vacancy-ordered double perovskite cesium platinum iodide, (111) surface plane, 13.0 Å slab
functional: DFT-r2SCAN
E$_{surf}$: 0.1 J/m^2

C16 Zr2Ni (I4/mcm), (101) surface, 4.1 Å film
functional: DFT-PBE
E$_{surf}$: 1.7 J/m^2

TiMo$_{2}$ (Fmmm), (010) surface plane, 6.9 Å slab
functional: r2SCAN+rVV10
remark: doubtful: it includes the strain energy of another functional's geometry
E$_{surf}$: 2.9 J/m^2

CaB6 (Pm-3m), (110) surface, 14.7 Å film
functional: DFT-PBEsol
remark: doubtful: it includes the strain energy of another functional's geometry
E$_{surf}$: 3.1 J/m^2

HfTi$_{2}$N$_{3}$ (I4/mmm), (110) surface plane, 4.3 Å slab
functional: PET-MAD-S 1.6 (machine-learned potential)
E$_{surf}$: 1.5 J/m^2

NaCl-type tin selenide, (110) surface plane, 14.7 Å slab
functional: DFT-PBE
remark: doubtful: it includes the strain energy of another functional's geometry
E$_{surf}$: 0.3 J/m^2

ordered CoGe$_{0.5}$Si$_{0.5}$ (P2$_{1}$), (001) surface plane, 4.5 Å slab
functional: DFT (LDA)
remark: doubtful: it includes the strain energy of another functional's geometry
E$_{surf}$: 2.3 J/m^2

NbCu (P6$_{3}$/mmc), (11$\bar{2}$0) surface plane, 8.0 Å slab
functional: DFT-PBEsol
E$_{surf}$: 1.1 J/m^2

hcp lithium, (0001) surface plane, 5.0 Å slab
functional: MEAM (force field)
E$_{surf}$: 0.4 J/m^2

NiRhCuAl (Pmm2), (110) surface plane, 4.3 Å slab
functional: MACE-MPA-0 (machine-learned potential)
E$_{surf}$: 1.3 J/m^2

In$_{3}$P$_{2}$As (P3m1), (11$\bar{2}$0) surface plane, 8.5 Å slab
functional: DFT (LDA)
remark: doubtful: it includes the strain energy of another functional's geometry
E$_{surf}$: 0.7 J/m^2

Hf1 Nb1 O4(001) surface (I41/a), 5.2 Å film
functional: DFT-r2SCAN
E$_{surf}$: 1.1 J/m^2

Al$_{2}$GeSiO$_{7}$ (Cm), (010) surface plane, 3.9 Å slab
functional: DFT-PBE
remark: doubtful: it includes the strain energy of another functional's geometry
E$_{surf}$: 2.2 J/m^2

Sc$_{3}$Cd (P6$_{3}$/mmc), (0001) surface plane, 13.0 Å slab
functional: DFT-PBEsol
remark: doubtful: it includes the strain energy of another functional's geometry
E$_{surf}$: 1.3 J/m^2

monoclinic InGaO$_{3}$ (C2/m), (100) surface plane, 6.5 Å slab
functional: SevenNet-0 (machine-learned potential)
E$_{surf}$: 0.4 J/m^2

SrCu$_{2}$O$_{3}$ (Pmmn), (100) surface plane, 5.9 Å slab
functional: DFT-PBEsol
E$_{surf}$: 1.0 J/m^2

wurtzite cadmium selenide, (11$\bar{2}$0) surface plane, 4.3 Å slab
functional: BLYP+D3(BJ)
E$_{surf}$: 0.5 J/m^2

chalcopyrite-type zinc tin antimonide, (110) surface plane, 6.7 Å slab
functional: DFT-PBEsol
E$_{surf}$: 0.5 J/m^2

Cd2SiO4 (Pbam), (010) surface, 9.7 Å film
functional: DFT (LDA)
E$_{surf}$: 1.5 J/m^2

B$_{2}$Te$_{5}$ (I4/m), (100) surface plane, 4.0 Å slab
functional: r2SCAN+D3(BJ)-ATM+SOC
remark: doubtful: it includes the strain energy of another functional's geometry
E$_{surf}$: 0.4 J/m^2

ZrNbN$_{2}$ (P$\bar{6}$m2), (11$\bar{2}$0) surface plane, 9.1 Å slab
functional: PW91
remark: doubtful: it includes the strain energy of another functional's geometry
E$_{surf}$: 2.3 J/m^2

SnSiO4 (C2221), (110) surface, 10.2 Å film
functional: DFT-PBE
remark: doubtful: it includes the strain energy of another functional's geometry
E$_{surf}$: 0.6 J/m^2

Lu2PBi (R-3m), (11-20) surface, 6.0 Å film
functional: DFT-PBEsol
E$_{surf}$: 1.3 J/m^2

CsKS (F-43m), (110) surface, 10.9 Å film
functional: DFT-r2SCAN
remark: doubtful: it includes the strain energy of another functional's geometry
E$_{surf}$: 0.2 J/m^2

NiSi2 (Fm-3m), (110) surface, 7.6 Å film
functional: DFT-r2SCAN
E$_{surf}$: 1.2 J/m^2

B2 TaW, (110) surface plane, 11.5 Å slab
functional: WC
remark: doubtful: it includes the strain energy of another functional's geometry
E$_{surf}$: 3.1 J/m^2

WMo6 (R-3), (11-20) surface, 17.6 Å film
functional: DFT-r2SCAN
remark: doubtful: it includes the strain energy of another functional's geometry
E$_{surf}$: 3.2 J/m^2

ordered In$_{0.5}$Al$_{0.5}$Sb (R3m), (11$\bar{2}$0) surface plane, 6.7 Å slab
functional: PET-MAD-S 1.6 (machine-learned potential)
E$_{surf}$: 0.6 J/m^2

Fe$_{2}$Mn (I4/mmm), (001) surface plane, 5.3 Å slab
functional: MEAM (force field)
E$_{surf}$: 2.3 J/m^2

Sc$_{2}$AlN$_{3}$ (P$\bar{3}$m1), (10$\bar{1}$0) surface plane, 5.4 Å slab
functional: DFT-PBE
E$_{surf}$: 2.4 J/m^2

In2CO (P3m1), (11-20) surface, 3.7 Å film
functional: DFT-PBE
E$_{surf}$: 0.7 J/m^2

hexagonal close-packed aluminum, (10$\bar{1}$0) surface plane, 14.8 Å slab
functional: CHGNet 0.3.0 (machine-learned potential)
E$_{surf}$: 0.4 J/m^2
experiment: Al (Fm-3m): mean surface energy 1.08 J/m² (at the melting point)